DFT results

compound & symmetry & case & functional & remark & result \\
\hline
Mg2MnAu9 & P4/mmm & neutral Au vacancy (site 2 of 4), 24-atom cell, from the pure elements & GGA-PBEsol & - & formation energy 0.80 eV \\
ZrCa2O4(100) & Pbam & t_film = 11.4 Å & HISS & - & calculated band gap 4.41 eV \\
TlCoBiCl6 & P312 & S substituting for Cl, 1 in 18 & HSE & - & calculated widest band gap in the vicinity of the Fermi level 1.852 eV; calculated HOMO-LUMO gap 1.691 eV; net spin magnetization integrated over the cell 10 Bohr magnetons; maximum local spin moment 2.734 Bohr magnetons \\
LaRbSiC4N8 & I-4 & neutral vacant C site, cell size N_atoms = 30 & HSE & - & calculated widest band gap in the vicinity of the Fermi level 2.572 eV; calculated HOMO-LUMO gap 2.572 eV; net spin magnetization integrated over the cell 2 Bohr magnetons; maximum local spin moment 0.673 Bohr magnetons \\
ZnCaGe & P31m & neutral Zn-on-Ge antisite defect (3-fold site), cell size N_atoms = 27 & r2SCAN+D3(BJ)+SOC & - & density of states within about 0.4 eV of the Fermi energy 0.206 states/eV per atom \\
SrAgCu & I-4m2 & (100) surface, 4.3 Å film & r²SCAN & - & workfunction 3.25 eV \\
TaRuRhGe & - & (100) film, about 8 Å thick & r²SCAN & - & workfunction 4.59 eV \\
A15 PtNb3 & Pm-3n & Cr substituting for Nb, 1 of 24 replaced & LDA & doubtful: it includes the strain energy of another functional's geometry & substitutional energy 1.03 eV \\
Ga4N3P(11-20) & R3m & t_film = 6.7 Å & HSE & - & electron affinity (EA) 3.81 eV \\
magnesium orthosilicate & P-3m1 & Pt substituting for Si, 1 of 6 replaced & HSE & - & unit-cell parameter a 5.986 Å; cell length c 4.860 Å; per-atom volume change ΔV/V0 3.223 % \\
D024 Pd3Ti & P6_3/mmc & Nb substituting for Ti (site 1 of 2), 1 of 12 replaced & GGA-PBEsol & - & density of states within about 0.4 eV of the Fermi energy 0.535 states/eV per atom \\
YNa2KBr5Cl & P1 & - & vdW-DF-C09 & doubtful & directional harmonic mean hole mass ⟨1/mh*⟩⁻¹ 6.401 m0 \\
Bi2S2Te & R3m & atomically thin sheet, 1L & GW (G0W0 from r2SCAN) & - & calculated smallest direct gap 2.066 eV \\
RbBr2Cl & Cm & (010) surface, 5.1 Å film & mTASK & - & electron affinity (EA) 3.61 eV \\
CuPdLa2Ge2(11-20) & P-6m2 & t_film = 6.4 Å & GGA-PBEsol & - & E_surf 1.36 J/m2 \\
BeHg6Te7 & R3 & - & B3PW91 & - & calculated widest band gap in the vicinity of the Fermi level 0.930 eV; calculated HOMO-LUMO gap 0.930 eV \\
Cs2AgCl7 & I4/mmm & (010) surface, 3.8 Å film & r²SCAN & - & ionization energy 6.65 eV \\
In2Ag2Se3Te & C2 & Zn substituting for In, 1 of 8 replaced & HSE & - & calculated widest band gap in the vicinity of the Fermi level 0.962 eV; calculated HOMO-LUMO gap 0.000 eV \\
Rh4Ir5(100) & I4/mmm & t_film = 12.1 Å & optB88-vdW & - & workfunction 4.82 eV \\
Pd7Co & Fm-3m & neutral H interstitial, Pd-rich limit, 32-atom supercell & HSE & doubtful: it includes the strain energy of another functional's geometry & formation energy 0.07 eV \\
Cu2TeSe3 & Cc & - & GGA-PBEsol & - & ΔHf -0.03 eV per atom \\
BiK3As6Se12 & P-3 & neutral H interstitial, relative to the pure elements, supercell of 44 atoms & r²SCAN & - & formation energy 1.50 eV \\
VPtB & Cmcm & (001) surface, 5.8 Å film & HSE & - & workfunction 4.32 eV \\
Au2ZrMg3 & Pmc2_1 & neutral vacant Mg site (next to 5 Au and 8 Mg), cell size N_atoms = 24 & GGA-PBEsol & - & average displacement of first-nearest-neighbor atoms away from the defect site -0.064 Å; maximum host-atom displacement Δr_max 0.554 Å \\
Sr2Mg2SiGe & P4mm & - & HSE & - & density of states within about 0.4 eV of the Fermi energy 0.058 states/eV per atom \\
AgHoTe2 & P-42_1m & - & MGGAC & - & net magnetization 1.00 μB/atom \\
MgInBr3 & Pnma & (010) surface, 5.9 Å film & HSE & - & mean nearest-neighbour (NN) spacing 2.606 Å; separation of the film's two opposite outermost atomic planes 6.724 Å; shortest interatomic distance d_min 2.409 Å \\
IrCo3Ta4Ge4 & Pm & - & r²SCAN & - & volume 14.2 Å³/atom \\
NiPt3La3 & Imm2 & - & PET-OMat-S (machine-learned potential) & without LO-TO splitting & top zone-centre optical mode 210 cm-1 \\
AlGa2N3 & Cc & C substituting for N (site 2 of 3), 1 of 24 replaced & PET-OMat-S (machine-learned potential) & - & substitutional energy 3.22 eV \\
CoAuS2 & P2/c & - & MACE-MPA-0 (machine-learned potential) & - & B0 96 GPa \\
ZnBa2Si2O7 & C2/c & H substituting for O (site 4 of 4), 1 of 14 replaced & HSE & - & calculated widest band gap in the vicinity of the Fermi level 3.824 eV; calculated HOMO-LUMO gap 1.602 eV; net spin magnetization integrated over the cell 1 Bohr magnetons; maximum local spin moment 0.109 Bohr magnetons \\